First-principles data

Al3 B1 N4 (space group P3m1) by PET-OMat-S (machine-learned potential) → volume 10 Å³/atom